First-principles data

compound	space group	theory	result
monoclinic ordered K0.5Na1.5TlI3	C2/m, monoclinic	r2SCAN+rVV10	K 3p orbital occupancy per atom 6.0; occupied K 3p band center relative to the valence band maximum -13.15 eV; Tl 6s orbital occupancy per atom 2.0; occupied Tl 6s band center relative to the valence band maximum -4.03 eV; Tl 6p orbital occupancy per atom 1.0; I 5p orbital occupancy per atom 5.5
hexagonal HfZr5	P-62m, hexagonal	DFT (r2SCAN)	Hf 5d orbital occupancy per atom 3.0; occupied Hf 5d band center relative to the Fermi level -1.59 eV; Zr 4d orbital occupancy per atom 3.1; occupied Zr 4d band center relative to the Fermi level -1.59 eV
cubic HfPtCuZn	F-43m, cubic	DFT (r2SCAN)	Hf 5d orbital occupancy per atom 3.4; occupied Hf 5d band center relative to the Fermi level -3.00 eV; Pt 5d orbital occupancy per atom 9.0; occupied Pt 5d band center relative to the Fermi level -4.00 eV; Cu 3d orbital occupancy per atom 9.7; occupied Cu 3d band center relative to the Fermi level -3.36 eV
trigonal ScHfNi2Sn2	P3m1, trigonal	DFT (r2SCAN)	Sn 5s orbital occupancy per atom 1.4; occupied Sn 5s band center relative to the Fermi level -7.88 eV; Sn 5p orbital occupancy per atom 3.2; occupied Sn 5p band center relative to the Fermi level -2.77 eV
orthorhombic Mo2N (dimolybdenum nitride)	Pbcn, orthorhombic	DFT (r2SCAN)	Mo 4d orbital occupancy per atom 4.9; occupied Mo 4d band center relative to the Fermi level -3.20 eV; N 2p orbital occupancy per atom 4.0; occupied N 2p band center relative to the Fermi level -6.98 eV
K3IrO4	I4/mmm	DFT (r2SCAN)	K 3p orbital occupancy per atom 6.0; occupied K 3p band center relative to the valence band maximum -12.99 eV; Ir 5d orbital occupancy per atom 6.4; occupied Ir 5d band center relative to the valence band maximum -4.28 eV; O 2p orbital occupancy per atom 4.9; occupied O 2p band center relative to the valence band maximum -2.88 eV
gamma-eucryptite (LiAlSiO4)	Pc	DFT (r2SCAN)	Al 3p orbital occupancy per atom 0.7; occupied Al 3p band center relative to the valence band maximum -3.41 eV; Si 3p orbital occupancy per atom 0.9; occupied Si 3p band center relative to the valence band maximum -3.88 eV; O 2p orbital occupancy per atom 5.2; occupied O 2p band center relative to the valence band maximum -2.25 eV
BaSr2MgI8	P2/m	r2SCAN+rVV10	Ba 5p orbital occupancy per atom 6.0; occupied Ba 5p band center relative to the valence band maximum -12.30 eV; I 5p orbital occupancy per atom 5.7; occupied I 5p band center relative to the valence band maximum -1.26 eV
sillenite-type Bi12CrO20	-	r2SCAN+U	Bi 6s orbital occupancy per atom 1.7; occupied Bi 6s band center relative to the valence band maximum -9.39 eV; Bi 6p orbital occupancy per atom 1.4; occupied Bi 6p band center relative to the valence band maximum -4.61 eV; Cr 3d orbital occupancy per atom 4.0; occupied Cr 3d band center relative to the valence band maximum -3.44 eV
triclinic As2Se3 (diarsenic triselenide)	P-1, triclinic	r2SCAN+rVV10	As 4s orbital occupancy per atom 1.8; occupied As 4s band center relative to the valence band maximum -10.57 eV; As 4p orbital occupancy per atom 2.9; Se 4p orbital occupancy per atom 4.3; occupied Se 4p band center relative to the valence band maximum -2.67 eV
tetragonal Y2TiPd9	P4/mmm, tetragonal	DFT (r2SCAN)	Y 4d orbital occupancy per atom 2.0; occupied Y 4d band center relative to the Fermi level -2.81 eV; Ti 3d orbital occupancy per atom 2.6; occupied Ti 3d band center relative to the Fermi level -2.52 eV; Pd 4d orbital occupancy per atom 9.3; occupied Pd 4d band center relative to the Fermi level -2.79 eV
tetragonal Y2V2Ge2C	I4/mmm, tetragonal	DFT (r2SCAN)	Ge 4p orbital occupancy per atom 3.2; occupied Ge 4p band center relative to the Fermi level -2.68 eV; C 2p orbital occupancy per atom 3.3; occupied C 2p band center relative to the Fermi level -3.82 eV
monoclinic ordered Cs1.5Rb0.5AuP	Pm, monoclinic	r2SCAN+rVV10	Cs 5p orbital occupancy per atom 6.0; occupied Cs 5p band center relative to the valence band maximum -10.04 eV; Rb 4p orbital occupancy per atom 6.0; occupied Rb 4p band center relative to the valence band maximum -12.78 eV; Au 5d orbital occupancy per atom 9.7; occupied Au 5d band center relative to the valence band maximum -4.15 eV
Na(H3PO4)(HSO4)	P21	r2SCAN+rVV10	H 1s orbital occupancy per atom 0.4; occupied H 1s band center relative to the valence band maximum -7.73 eV; P 3p orbital occupancy per atom 1.1; occupied P 3p band center relative to the valence band maximum -5.65 eV; S 3p orbital occupancy per atom 1.3; occupied S 3p band center relative to the valence band maximum -5.95 eV
Ta2Pd9Ga	P4/mmm	DFT (r2SCAN)	Ta 5d orbital occupancy per atom 3.6; occupied Ta 5d band center relative to the Fermi level -4.09 eV; Pd 4d orbital occupancy per atom 9.2; occupied Pd 4d band center relative to the Fermi level -4.01 eV; Ga 4s orbital occupancy per atom 1.3; occupied Ga 4s band center relative to the Fermi level -6.89 eV
cubic HfTaNb2	Fm-3m, cubic	DFT (r2SCAN)	Hf 5d orbital occupancy per atom 3.0; occupied Hf 5d band center relative to the Fermi level -1.63 eV; Ta 5d orbital occupancy per atom 3.9; occupied Ta 5d band center relative to the Fermi level -1.54 eV; Nb 4d orbital occupancy per atom 4.3; occupied Nb 4d band center relative to the Fermi level -1.59 eV
monoclinic KGaBr3	P21/m, monoclinic	r2SCAN+rVV10	K 3p orbital occupancy per atom 6.0; occupied K 3p band center relative to the valence band maximum -12.19 eV; Ga 4s orbital occupancy per atom 1.1; occupied Ga 4s band center relative to the valence band maximum -5.78 eV; Ga 4p orbital occupancy per atom 1.6; Br 4p orbital occupancy per atom 5.4
tetragonal Pd12Cu3Sn	P4/mmm, tetragonal	DFT (r2SCAN)	Pd 4d orbital occupancy per atom 9.3; occupied Pd 4d band center relative to the Fermi level -2.66 eV; Cu 3d orbital occupancy per atom 9.8; occupied Cu 3d band center relative to the Fermi level -2.06 eV; Sn 5s orbital occupancy per atom 1.3; occupied Sn 5s band center relative to the Fermi level -8.07 eV
tetragonal LaTiGe	I4/mmm, tetragonal	DFT (r2SCAN)	La 5d orbital occupancy per atom 2.2; occupied La 5d band center relative to the Fermi level -1.65 eV; La 4f orbital occupancy per atom 0.1; occupied La 4f band center relative to the Fermi level -1.25 eV; Ti 3d orbital occupancy per atom 2.8; occupied Ti 3d band center relative to the Fermi level -1.34 eV
triclinic C11H9FN2O5	P-1, triclinic	r2SCAN+rVV10	C 2p orbital occupancy per atom 2.4; occupied C 2p band center relative to the valence band maximum -5.23 eV; H 1s orbital occupancy per atom 0.6; occupied H 1s band center relative to the valence band maximum -6.64 eV; O 2p orbital occupancy per atom 4.7; occupied O 2p band center relative to the valence band maximum -4.04 eV
tetragonal Y2AgAu4Ga3	P-4m2, tetragonal	DFT (r2SCAN)	Y 4d orbital occupancy per atom 2.0; occupied Y 4d band center relative to the Fermi level -2.52 eV; Ag 4d orbital occupancy per atom 9.8; occupied Ag 4d band center relative to the Fermi level -4.84 eV; Au 5d orbital occupancy per atom 9.6; occupied Au 5d band center relative to the Fermi level -5.21 eV
monoclinic ZnH2P2O7	C2/c, monoclinic	DFT (r2SCAN)	Zn 3d orbital occupancy per atom 10; occupied Zn 3d band center relative to the valence band maximum -3.14 eV; H 1s orbital occupancy per atom 0.4; occupied H 1s band center relative to the valence band maximum -7.22 eV; P 3p orbital occupancy per atom 1.1; occupied P 3p band center relative to the valence band maximum -5.19 eV
monoclinic ordered Sc3SiSe1.5S0.5	C2/m, monoclinic	DFT (r2SCAN)	S 3p orbital occupancy per atom 4.8; occupied S 3p band center relative to the Fermi level -5.30 eV
cubic ScRu2Si	Fm-3m, cubic	DFT (r2SCAN)	Sc 3d orbital occupancy per atom 1.9; occupied Sc 3d band center relative to the Fermi level -2.30 eV; Ru 4d orbital occupancy per atom 7.5; occupied Ru 4d band center relative to the Fermi level -2.02 eV; Si 3p orbital occupancy per atom 2.7; occupied Si 3p band center relative to the Fermi level -3.82 eV
cubic YRh4In	F-43m, cubic	DFT (r2SCAN)	In 5p orbital occupancy per atom 2.0; occupied In 5p band center relative to the Fermi level -3.35 eV
monoclinic CsUNbO6	P21/c, monoclinic	DFT (r2SCAN)	Cs 5p orbital occupancy per atom 6.0; occupied Cs 5p band center relative to the valence band maximum -5.77 eV; U 6d orbital occupancy per atom 1.7; occupied U 6d band center relative to the valence band maximum -3.07 eV; U 5f orbital occupancy per atom 2.6; occupied U 5f band center relative to the valence band maximum -1.59 eV
monoclinic Ba2Mg2Bi2Sb	C2/m, monoclinic	r2SCAN+rVV10	Ba 5p orbital occupancy per atom 6.0; occupied Ba 5p band center relative to the valence band maximum -13.86 eV; Bi 6s orbital occupancy per atom 1.9; occupied Bi 6s band center relative to the valence band maximum -10.55 eV; Bi 6p orbital occupancy per atom 4.6; occupied Bi 6p band center relative to the valence band maximum -1.97 eV
triclinic C3H7O2N	P-1, triclinic	r2SCAN+rVV10	N 2p orbital occupancy per atom 4.2; occupied N 2p band center relative to the valence band maximum -4.31 eV
trigonal Ba3CrSb2O9	P-3m1, trigonal	r2SCAN+U	Sb 5p orbital occupancy per atom 1.1; occupied Sb 5p band center relative to the Fermi level -6.95 eV; O 2p orbital occupancy per atom 5.1; occupied O 2p band center relative to the Fermi level -4.45 eV
cubic Cs2NbBr6	Fm-3m, cubic	r2SCAN+rVV10	Cs 5p orbital occupancy per atom 6.0; occupied Cs 5p band center relative to the valence band maximum -8.17 eV; Nb 4d orbital occupancy per atom 3.7; Br 4p orbital occupancy per atom 5.4; occupied Br 4p band center relative to the valence band maximum -3.10 eV
SrNb4Se8	C2/m	r2SCAN+rVV10	Nb 4d orbital occupancy per atom 4.0; occupied Nb 4d band center relative to the Fermi level -2.73 eV; Se 4p orbital occupancy per atom 4.5; occupied Se 4p band center relative to the Fermi level -3.05 eV
rhombohedral BaLaIr	R-3m, rhombohedral	r2SCAN+rVV10	Ba 5p orbital occupancy per atom 5.9; occupied Ba 5p band center relative to the Fermi level -13.84 eV; La 5d orbital occupancy per atom 2.1; occupied La 5d band center relative to the Fermi level -2.20 eV; La 4f orbital occupancy per atom 0.2; occupied La 4f band center relative to the Fermi level -2.19 eV